First-principles data

Calculations on tetragonal barium titanate (+1% uniaxial strain parallel to [100]) with r2SCAN (remark: doubtful) yield a hole mass (harmonic mean over directions) of 1.226 m_e.

With PBEsol, we obtain for ordered In<sub>0.5</sub>Al<sub>0.25</sub>Ga<sub>0.25</sub>P<sub>0.5</sub>As<sub>0.5</sub> [Fmm2] a hole mass (harmonic mean over directions) of 0.131 m_e.

With LAK, we obtain for ordered Cd<sub>0.5</sub>Zn<sub>0.5</sub>S<sub>0.5</sub>Se<sub>0.5</sub> [P3m1] (+2.4% uniaxial strain parallel to [0001]) a hole mass (harmonic mean over directions) of 0.424 m_e.

Calculations on MgO [Fm-3m] (-1.5% uniaxial strain along [110]) with PBE yield a hole mass (harmonic mean over directions) of 0.847 m_e, an energy relative to the unstrained cell of 2.092 meV/atom and a uniaxial stress, positive in tension of -4.710 GPa.

With PBE, we obtain for GaYN<sub>2</sub> [R-3m] a hole mass (harmonic mean over directions) of 0.668 m_e.

With r2SCAN, we obtain for ordered Mg<sub>0.25</sub>Cd<sub>0.75</sub>S<sub>0.5</sub>Se<sub>0.5</sub> [Cm] a hole mass (harmonic mean over directions) of 0.358 m_e.

With r2SCAN+D3(BJ), we obtain for Ba2TiSiO6 [Fm-3m] (remark: doubtful) a hole mass (harmonic mean over directions) of 1.164 m_e.

With r2SCAN, we obtain for vanadium diiodide [P-3m1] a hole mass (harmonic mean over directions) of 1.746 m_e and a largest spin moment on one atom of 2.565 μB.

Calculations on ordered Mg<sub>0.5</sub>Zn<sub>0.5</sub>GeO<sub>3</sub> [R3] with PBEsol (remark: doubtful) yield a hole mass (harmonic mean over directions) of 2.198 m_e.

Calculations on RbNaO [P4/nmm] with PBEsol yield a hole mass (harmonic mean over directions) of 2.820 m_e.

Calculations on a sheet of SnPt2S6 with PBE yield a hole mass (harmonic mean over directions) of 0.993 m_e.

With GFN1-xTB (tight binding), we obtain for 2H-Si<sub>0.5</sub>Ge<sub>0.5</sub> (+3% biaxial strain parallel to (0001)) a hole mass (harmonic mean over directions) of 0.205 m_e, an energy relative to the unstrained cell of 19.64 meV/atom and a mean in-plane stress, positive in tension of 4.251 GPa.

With PW91, we obtain for Al<sub>2</sub>YScO<sub>6</sub> [Fm-3m] a hole mass (harmonic mean over directions) of 0.683 m_e.

With mBJ, we obtain for ZrO2 [Pca21] (+1% biaxial strain in the (100) plane) a hole mass (harmonic mean over directions) of 2.086 m_e.

Calculations on ordered Ba<sub>0.5</sub>Sr<sub>0.5</sub>TiO<sub>3</sub> [P4mm] with rSCAN yield a hole mass (harmonic mean over directions) of 1.214 m_e.

Calculations on cubic perovskite cesium tin chloride with PBE yield a hole mass (harmonic mean over directions) of 0.066 m_e.